We ran HSE06@PBE on NaAlSiO4 (space group P6_3, #173) and found that its calculated minimum direct energy gap is 5.796 eV.